Simulation summary

crystal; space group; case; theory; mean atomic volume [Å3/atom]
VNO2F6; Cmmm; at a pressure of 1 GPa; vdW-DF2; 12